Calculated properties

When [SbCl2(OH)4]− in water (octahedral, singlet) is calculated with B3LYP-D4/C-PCM with 12 explicit outer waters, the mean bond length ⟨Sb–Cl⟩ is 2.449 angstrom, the mean Sb–OH bond distance is 2.012 angstrom, the count of donated hydrogen bonds to outer-sphere water is 4 and the number of hydrogen bonds donated to the solute by outer-shell water molecules is 6. When [SbCl(OH)5]− in water (octahedral, singlet) is calculated with B3LYP-D4/C-PCM with 12 explicit outer waters, the mean bond length ⟨Sb–Cl⟩ is 2.467 angstrom, the mean Sb–OH bond distance is 2.014 angstrom, the count of donated hydrogen bonds to outer-sphere water is 5 and the number of hydrogen bonds donated to the solute by outer-shell water molecules is 8.